DFT results

- one H2O molecule incorporated in a-InGaZnO4 (intact or as two OH groups), Fermi level at the conduction band minimum, against water vapour: DD-PBE0 (remark: a learned potential made the glass; not checked against measurements, and a related check on crystals missed; without dispersion) standard deviation over sites beside voids of the formation energy (charge 0, as two hydroxyls) 0.32 eV, standard deviation over sites beside voids of the formation energy (charge 0, as a whole molecule) 0.23 eV